{"compound": "CuCeOTe", "space_group": "P4/nmm", "method": "HSE06", "remark": "doubtful", "calculated bandgap energy [eV]": 2.09}